First-principles data

We ran HSE on CuAg2FrTe2 in C2/m and found that its energy of formation is -0.47 eV per atom.
When Ga2ZnLiSc4 in P4/mmm is calculated with r2SCAN-L (remark: doubtful: it includes the strain energy of another functional's geometry), the energy of formation is -0.46 eV per atom.
We ran HSE on InAl7P2As6 in Pm and found that its energy of formation is -0.62 eV per atom.
When Mn5Ni in Pmmm is calculated with GGA-PBEsol, the energy of formation is 0.05 eV per atom.
We ran r2SCAN+rVV10 on SnSb4Se7 in P-3m1 and found that its energy of formation is -0.30 eV per atom.
We ran MACE-MPA-0 (machine-learned potential) on CoAu2AgIn in P3m1 and found that its energy of formation is 0.12 eV per atom.
We ran DFT-LDA on NbSnPtS6 in R3 (remark: doubtful: it includes the strain energy of another functional's geometry) and found that its energy of formation is -0.62 eV per atom.
When digallium pentatelluride in Cmc2_1 is calculated with rev-vdW-DF2, the energy of formation is -0.21 eV per atom.
We ran r²SCAN on Mo2Ta2ZrC5 in C2/m and found that its energy of formation is -0.52 eV per atom.
We ran SevenNet-0 (machine-learned potential) on monoclinic NaSbS2 in C2/c (started as C2/c) and found that its energy of formation is -0.68 eV per atom.
When ZrBaN2 in R-3m is calculated with HSE, the energy of formation is -1.18 eV per atom.
We ran r²SCAN on NaRb2P in P6_3/mmc and found that its energy of formation is -0.36 eV per atom.
When Cu2Ge in Fm-3m is calculated with r2SCAN+rVV10 (remark: doubtful: it includes the strain energy of another functional's geometry), the energy of formation is 0.16 eV per atom.
When MgMoN2 in P63mc is calculated with RPA@r2SCAN, the energy of formation is -0.60 eV per atom.
When Co8W2NbTa in P3m1 is calculated with WC (remark: doubtful: it includes the strain energy of another functional's geometry), the energy of formation is -0.13 eV per atom.
When FeSeSN3Cl2 in P-1 is calculated with MACE-MPA-0 (machine-learned potential) (remark: doubtful: it includes the strain energy of another functional's geometry), the energy of formation is 0.15 eV per atom.